According to PBE, Sr2Cu6P5 in Fmmm has an electronic DOS in a window of about ±0.4 eV centered on the Fermi energy of 0.219 states/eV per atom.